{"compound": "La3Co5GeO14", "space_group": "P1, No. 1", "method": "PBE+U", "average volume per atom [Å3/atom]": 13.3}
{"compound": "Mg3SeTe2", "space_group": "P3m1, No. 156", "method": "DFT-LDA", "enthalpy of formation [eV per atom]": -0.95}
{"compound": "SnCd4SeTe4", "space_group": "R3m, No. 160", "method": "GGA-PBEsol", "enthalpy of formation [eV per atom]": -0.31}
{"compound": "Cs2InYBr6", "space_group": "Fm-3m, No. 225", "method": "GGA-PBEsol", "lowest zone-centre optic mode frequency (negative when imaginary) [cm^-1]": -30.71}
{"compound": "orthorhombic perovskite potassium metaniobate", "system": "applied [100]–[010] shear of +2.25%", "method": "PBE0", "calculated Eg [eV]": 4.07}
{"compound": "In4PAs3", "space_group": "P-43m", "system": "-0.8% uniaxial strain along [111]", "method": "GFN1-xTB (tight binding)", "strain energy [meV atom⁻¹]": 0.261, "uniaxial stress (tension positive) [GPa]": -0.397}
{"compound": "LaNiSnH2", "space_group": "P63/mmc, No. 194", "system": "ε_[0001] = +1.5%, uniaxial", "method": "DFT-LDA", "calculated Eg [eV]": 0.00}
{"compound": "wurtzite cadmium monosulfide", "space_group": "P63mc, No. 186", "system": "-2.4% (11-20) biaxial strain", "method": "GGA-PBEsol", "direction-averaged hole mass mh (harmonic mean) [m_0]": 0.336, "strain energy [meV atom⁻¹]": 7.226, "half-trace of the in-plane stress tensor (compression negative) [GPa]": -1.736, "measured": "unstrained CdS (P63mc): hole mass = 0.8 m_e (density-of-states)"}
{"compound": "ReSTe", "space_group": "P-6m2", "method": "DFT-LDA", "DOS within ~0.2 eV of EF [states/eV per atom]": 0.873}
{"compound": "PtIr3SiGe3", "space_group": "Pm, No. 6", "method": "GGA-PBE", "average volume per atom [Å3/atom]": 15.8}
{"compound": "IrCuAl3", "space_group": "P3m1, No. 156", "system": "-1.2% (10-10) biaxial strain", "method": "GGA-PBEsol", "DOS within ~0.2 eV of EF [states/eV per atom]": 0.205}
{"compound": "YScTa2O8", "space_group": "P2, No. 3", "system": "ε_[100] = +1.5%, uniaxial", "method": "DFT-LDA", "maximum distance from Y to its first-shell neighbors [Å]": 2.327, "mean transverse strain ε_trans [%]": -1.060}
{"compound": "KTiHf2O6", "space_group": "Amm2, No. 38", "method": "r²SCAN", "remark": "doubtful", "electron effective mass [m_0]": 6.40}
{"compound": "In7BP6As2", "space_group": "Pm", "method": "DFT-LDA", "calculated lowest direct band-gap energy E_dir [eV]": 0.148}
{"compound": "Co3NiSi4", "space_group": "R3, No. 146", "system": "-1.5% (0001) biaxial strain", "method": "GGA-PBEsol", "DOS within ~0.2 eV of EF [states/eV per atom]": 0.406}
{"compound": "MnFeNi2", "space_group": "Pmmm, No. 47", "system": "+1.6% (001) biaxial strain", "method": "GGA-PBEsol", "remark": "not the ground state", "maximum distance from Fe to its first-shell neighbors [Å]": 2.504, "lattice strain perpendicular to the (001) planes [%]": -0.641}
{"compound": "Gd2CoTiO6", "space_group": "Fm-3m", "method": "GGA-PBEsol", "net magnetization [Bohr magnetons per atom]": 1.43}
{"compound": "K2NiAs2", "space_group": "Cmcm", "method": "MACE-MPA-0 (machine-learned potential)", "enthalpy of formation [eV per atom]": -0.43}
{"compound": "TaWAs2", "space_group": "Pmm2", "system": "-3.6% biaxial strain in the (100) plane", "method": "PET-OMat-S (machine-learned potential)", "average volume per atom [Å3/atom]": 16.5}
{"compound": "HgBiAlTe4", "space_group": "I-4", "method": "GGA-PBEsol", "crystal density [g cm⁻³]": 6.560, "average nearest-neighbor distance [Å]": 2.730, "a [Å]": 6.200, "c-axis lattice parameter [Å]": 12.47, "mean Bi-site bond distance (CN = 4) [Å]": 3.033}
{"compound": "ThGeO4 (thorium orthogermanate)", "space_group": "I41/amd, No. 141", "system": "ε_[100] = -3%, uniaxial", "method": "DFT-LDA", "calculated lowest direct band-gap energy E_dir [eV]": 4.018}
{"compound": "HfTi2NbN4", "space_group": "P2/m, No. 10", "method": "rev-vdW-DF2", "DOS within ~0.2 eV of EF [states/eV per atom]": 0.428}
{"compound": "ordered W0.5Mo0.5S2", "system": "freestanding sheet, uniaxially strained in-plane by +3%, normal to a shortest lattice vector, remaining dimensions unchanged", "method": "vdW-DF", "electron affinity χ [eV]": 4.58}
{"compound": "SrAlGeH", "space_group": "P3m1", "method": "PET-OMAD-S (machine-learned potential)", "C44 [GPa]": 40.75, "Poisson's ratio (Voigt–Reuss–Hill average)": 0.197, "aggregate compressional wave velocity VP [km/s]": 4.927, "shear sound speed (polycrystalline) [km/s]": 3.025, "Debye temperature ΘD from the average sound velocity [K]": 374.4}